First-principles data

1. ordered TiIn₀.₈Al₀.₂ [P4/mmm, no. 123], (101) facet, 11.6 Å thick film: HSE vacuum work function 3.55 eV
2. As₄W₅, (110)-oriented film, approximately 14 Å thick: HSE vacuum work function 4.13 eV
3. AuCu [I41/amd], (001) surface, 12.0 Å film: vdW-DF3-opt2 vacuum work function 5.12 eV
4. CaIr₄Si₂ [P4₂/mnm, no. 136], (001) facet, 5.7 Å thick film: r²SCAN vacuum work function 4.63 eV
5. TiZn₃ [P6₃/mmc, no. 194], (0001) facet, 4.3 Å thick film: vdW-DF-C09 (remark: doubtful) vacuum work function 4.05 eV
6. AuCa₄Pd₂ [R-3m, no. 166], (10-11) facet, 12.7 Å thick film: GGA-PBEsol vacuum work function 2.74 eV
7. S₂Se₂SnW [Cm, no. 8], two-dimensional crystal, 3-layer-thick film: r2SCAN-L (remark: doubtful) vacuum work function 5.75 eV
8. CoPt2Pd2 [I4/mmm], (110) surface, 7.6 Å film: GGA-PBEsol vacuum work function 5.30 eV
9. C₃Mo₂Ta₂ [C2/m, no. 12], (010) facet, 6.2 Å thick film: r2SCAN+D3(BJ) vacuum work function 3.89 eV
10. Pd₂Pt₄V [C2/m, no. 12], (110) facet, 7.0 Å thick film: HSE vacuum work function 5.09 eV
11. CaP₂Pd₄ [P4₂/mnm, no. 136], (001) facet, 7.4 Å thick film: r2SCAN+D3(BJ) vacuum work function 4.21 eV
12. BaCu2P4 [Fddd], (010) surface, 10.0 Å film: GGA-PBEsol vacuum work function 3.79 eV
13. TiVN [P3m1], (11-20) surface, 7.2 Å film: EV93 vacuum work function 2.91 eV
14. Ge₃Pu [Pm-3m, no. 221], (111) facet, 9.7 Å thick film: PBEsol+D3(BJ) (remark: not the ground state) vacuum work function 3.93 eV
15. Hf₂Ir₃Mg [P4/mmm, no. 123], (110) facet, 6.7 Å thick film: HSE vacuum work function 4.47 eV
16. Nb₃Si₂ [P4/mbm, no. 127], (101) facet, 7.7 Å thick film: HSE vacuum work function 3.78 eV